First-principles data

monoclinic HfO$_{2}$ in P2$_{1}$/c, Nb–In defect pair ($\mathrm{Nb_{Hf}}$–$\mathrm{In_{Hf}}$), charge 0, atom: O with 1 Nb at 1.88 Å, 1 Hf at 2.13 Å and 1 In at 2.31 Å, 1.9 Å from the defect by r²SCAN ΔSCF (remark: such values missed their lab check) → core-level O 1s binding-energy shift (relative to the same site in the perfect crystal) 0.27 eV, core-level O 1s binding-energy shift (relative to the mean over O's sites in the perfect crystal) 0.03 eV, initial-state part of the O 1s shift (relative to the same site in the perfect crystal) 0.64 eV, final-state (screening) part of the O 1s shift (relative to the same site in the perfect crystal) -0.37 eV
OH-terminated α-cristobalite SiO$_{2}$(101) bearing 4.9 single Si–OH groups per square nanometer, O atom (in C2H6OSSb; bonded to C and Sb; accepting an H bond from O) of the adsorbed product of the step O-Sb(OEt)2* + H2S → O-Sb(OEt)(SH)* + EtOH (earlier: Sb(OEt)3 binds at O-H and loses OEt as EtOH), coverage 0.61 × 10¹⁴ cm⁻² by HSE06 ΔSCF on r²SCAN+rVV10 geometries (remark: not checked against measurements; the product may have lower forms; less sure, as electrons probably drifted into a level that the hole pulls down) → core-level O 1s binding-energy shift (relative to O bonded to C and Sb in gaseous Sb(OEt)3) 0.31 eV